DFT results

Task: estimate the r²SCAN+rVV10 result for BaLuYSn2Se (Pmmn) (wavelength: 633, thickness: 10).
Answer: lowest plasma energy E$_{p}$ over electric-field directions 1.30 eV, plasma frequency anisotropy ω$_{p}$,mid/ω$_{p}$,max along the principal axes 0.45, reflectance at 633 nm 36 %, −ε′/ε″ (633 nm) 0.00, L* 69 and a* (CIE 1976 L*a*b*) -3

Task: estimate the DFT (r2SCAN) result for Mn$_{8}$Ru$_{6}$Si$_{4}$Bi$_{5}$ (Cmmm, no. 65).
Answer: formation energy -0.08 eV atom⁻¹

Q: What does r²SCAN+rVV10 give for Mg$_{9}$Sb$_{2}$AsN$_{3}$ (P-3m1, no. 164)?
A: The net magnetization is 0.00 Bohr magnetons per atom.

Q: What does DFT (r2SCAN) give for VAlY$_{2}$O$_{6}$ (P2$_{1}$/c, no. 14)?
A: The crystallographic density D$_{x}$ is 5.45 g/cm³, the formation energy ΔE$_{cp}$ relative to the most competing phases is 10 meV per atom and the crystal binding energy relative to isolated atoms is 6.81 eV atom⁻¹.

Task: estimate the DFT (LDA) result for Ti$_{5}$Pt$_{2}$N$_{4}$ (P-3m1, no. 164).
Answer: volume per atom 10.7 Å³ per atom

Q: What does DFT (r2SCAN) give for CsAuU2V2O12 (Pc)?
A: The net magnetization is 0.00 Bohr magnetons per atom.

Q: What does DFT (r2SCAN) give for Y$_{2}$NF (R-3m, no. 166)?
A: The crystallographic density D$_{x}$ is 5.70 g/cm³, the formation energy ΔE$_{cp}$ relative to the most competing phases is 275 meV per atom, the crystal binding energy relative to isolated atoms is 5.67 eV atom⁻¹ and the DOS at E$_{F}$ is 0.21 per eV per atom.

Q: What does DFT (r2SCAN) give for Ni$_{5}$Fe$_{14}$Ge$_{10}$ (Amm2, no. 38)?
A: The formation energy is -0.04 eV atom⁻¹.

Q: What does r²SCAN+rVV10 give for ZnHg$_{2}$MgSe$_{4}$ (I-42m, no. 121)?
A: The net magnetization is 0.00 Bohr magnetons per atom.

Q: What does DFT (r2SCAN) give for Ni$_{2}$LiH$_{3}$ (I4/mmm, no. 139)?
A: The rigidity modulus is 68 GPa and the tensile modulus is 173 GPa.

Q: What does r²SCAN+rVV10 give for Ruddlesden–Popper Sn$_{2}$Ba$_{3}$O$_{7}$?
A: The formation energy is -2.64 eV atom⁻¹.

Q: What does DFT (r2SCAN) give for a Pt$_{3}$Sm$_{3}$Ca$_{2}$(0001) slab (P6$_{3}$/mcm, no. 193)?
A: The surface energy per unit area is 0.74 J/m².

Q: What does DFT (r2SCAN) give for a CoFe$_{3}$(211) slab (P4/mmm, no. 123)?
A: The surface energy per unit area is 2.83 J/m².

Task: estimate the DFT (r2SCAN) result for a ZnPt$_{2}$(102) slab (I4/mmm, no. 139).
Answer: surface energy per unit area 1.61 J/m²

Task: estimate the hybrid DFT (HSE06) result for RhLi$_{2}$Na$_{4}$Sb$_{4}$ (P4/mnc, no. 128).
Answer: theoretical bandgap energy 0.00 eV

Task: estimate the DFT (r2SCAN) result for Na3Sb2Te2O12F (Cm).
Answer: net magnetization 0.00 Bohr magnetons per atom

Task: estimate the DFT (r2SCAN) result for Ti$_{2}$CsAs$_{2}$O (P4/mmm, no. 123).
Answer: volume per atom 22.5 Å³ per atom

Q: What does DFT (r2SCAN) give for the (012) surface of Ti5TaAlSnO (Pmn21)?
A: The surface energy per unit area is 1.89 J/m².

Q: What does DFT (r2SCAN) give for Sn$_{2}$Cu$_{3}$LiO$_{6}$ (C2/m, no. 12)?
A: The formation energy is -1.39 eV atom⁻¹.

Q: What does r²SCAN+rVV10 give for Sn$_{2}$Al$_{3}$LaCa$_{2}$O$_{12}$ (I4$_{1}$/acd, no. 142)?
A: The volume per atom is 12.2 Å³ per atom.

Q: What does DFT (r2SCAN) give for ScMo3 (P3m1)?
A: The formation energy is 0.10 eV atom⁻¹.

Task: estimate the r²SCAN+rVV10 result for InAl3Te6 (P32).
Answer: bulk modulus K 28 GPa

Task: estimate the DFT (r2SCAN) result for Nb$_{3}$TiO$_{4}$ (I4/mmm, no. 139).
Answer: crystallographic density D$_{x}$ 6.66 g/cm³, formation energy ΔE$_{cp}$ relative to the most competing phases 11 meV per atom, crystal binding energy relative to isolated atoms 6.78 eV atom⁻¹ and DOS at E$_{F}$ 0.24 per eV per atom

Q: What does r²SCAN+U give for γ′-V$_{2}$O$_{5}$?
A: The net magnetization is 0.00 Bohr magnetons per atom.

Task: estimate the DFT (r2SCAN) result for a neutral V vacancy in Ba6V12O35(O2) (P1).
Answer: net magnetic moment of the vacancy supercell relative to the pristine supercell 1 μ_B

Q: What does r²SCAN+rVV10 give for Fe8SnSe18 (Pnnm)?
A: The net magnetization is 0.00 Bohr magnetons per atom.

Task: estimate the DFT (r2SCAN) result for the (001) surface of CaNi2Si2 (I4/mmm) (no spin).
Answer: surface energy per unit area 1.41 J/m²

Task: estimate the r²SCAN+U result for MoTeO$_{6}$ (P2$_{1}$, no. 4).
Answer: rigidity modulus 87 GPa and tensile modulus 191 GPa

Q: What does DFT (r2SCAN) give for HgCdSi2As4 (I-4)?
A: The volume per atom is 24.0 Å³ per atom.

Q: What does r²SCAN+rVV10 give for a Cu$_{2}$Ga$_{4}$N$_{2}$H$_{6}$Se$_{7}$(010) slab (Imm2, no. 44)?
A: The surface energy per unit area is 0.19 J/m².

Task: estimate the DFT (r2SCAN) result for Ti2Al2N (R-3m).
Answer: formation energy -0.98 eV atom⁻¹

Task: estimate the r²SCAN+rVV10 result for AlBe$_{3}$Hg$_{3}$CuTe$_{8}$ (P-4, no. 81).
Answer: crystallographic density D$_{x}$ 6.55 g/cm³, formation energy ΔE$_{cp}$ relative to the most competing phases 12 meV per atom and crystal binding energy relative to isolated atoms 2.93 eV atom⁻¹